Computed values

[GW (G0W0 from r²SCAN)] ordered Mg0.5Cd0.5O in I-42d, at p = 12 GPa: calculated electronic band gap = 3.15 eV
[r2SCAN] orthorhombic BeSiN2 in Pna2_1, ε_biax = -1.6% in the (001) plane: lowest zone-centre optic mode frequency (negative when imaginary) = 302.7 cm⁻¹, mean electronic dielectric constant ε∞ = 4.262, directionally averaged long-wavelength refractive index = 2.064
[HSE06] KBiSn2O6 in P4mm: calculated electronic band gap = 2.90 eV
[HISS] Zn2SnTe2Se2 in P2: calculated electronic band gap = 0.90 eV
[PBEsol] HfNi6Ga in P4/mmm: elastic stiffness coefficient c33 = 266.7 GPa, elastic stiffness coefficient c44 = 129.4 GPa, VRH Poisson's ratio = 0.311, vL (polycrystal) = 5.508 km s⁻¹, isotropic aggregate VS = 2.884 km s⁻¹, ΘD (elastic) = 423.0 K
[PBEsol+D3] CsNa2As in Fm-3m: mean atomic volume = 27.9 Å³ per atom
[rigid-ion Morse (force field)] LiNbO3-type ZnSnO3: mean atomic volume = 11.0 Å³ per atom
[r²SCAN+rVV10] Sr4SnSi2GeO12 in P1: mean atomic volume = 14.8 Å³ per atom
[HSE06] RbKAuAs in P2_1/m, -2.25% biaxial strain in (010), no Poisson relaxation: calculated electronic band gap = 1.58 eV
[LDA] MgIn2Cl4 in C2/m (remark: doubtful: it includes the strain energy of another functional's geometry): E_f = -1.37 eV/atom
[TM] Ag2CuGeS4 in I-4 (remark: doubtful: it includes the strain energy of another functional's geometry): E_f = -0.18 eV/atom
[MACE-MPA-0 (machine-learned potential)] ordered Sn0.5Ge0.5 in P3m1: mean atomic volume = 28.9 Å³ per atom